Calculations on LiTaRhTl (F-43m) with PET-OMat-S+D3(BJ) (machine-learned potential) yield an incompressibility of 156 GPa. Calculations on Y₅OSe₄ (I4/m) with MACE-MPA-0 (machine-learned potential) yield an incompressibility of 71 GPa. With SevenNet-0 (machine-learned potential), we obtain for La3Pd4Ag4 (Immm) an incompressibility of 82 GPa. Calculations on U₂SbN₂ (P3̄m1) with PBEsol yield an incompressibility of 139 GPa. With PET-OMat-S (machine-learned potential), we obtain for V3Pt5 (P4/mmm) an incompressibility of 220 GPa. With PBEsol, we obtain for In₃AlNAs₃ (P3m1) an incompressibility of 68 GPa. Calculations on FeSn₂TaO₈ (Immm) with MACE-MPA-0 (machine-learned potential) (remark: not the ground state) yield an incompressibility of 181 GPa. With PET-OMAD-S+D3(BJ) (machine-learned potential), we obtain for BiGaWO6 (P312) an incompressibility of 141 GPa.